First-principles data

When Li2TaNbO6 (R3) (-4.5% uniaxial strain along [11-20]) is calculated with GGA-PBEsol, the cell parameter a is 5.120 Å, the lattice constant c is 13.96 Å, the theoretical density is 6.211 g/cm3, the average nearest-neighbor distance ⟨dNN⟩ is 1.907 Å, the min. O–1NN distance is 1.872 Å and the maximum first-shell bond length around oxygen is 2.275 Å. We ran GGA-PBE on SnGe2Si7 (R3m) and found that its cell parameter a is 3.985 Å, its lattice constant c is 48.88 Å, its theoretical density is 3.413 g/cm3, its average nearest-neighbor distance ⟨dNN⟩ is 2.397 Å, its min. Ge–1NN distance is 2.430 Å and its maximum first-shell bond length around germanium is 2.669 Å.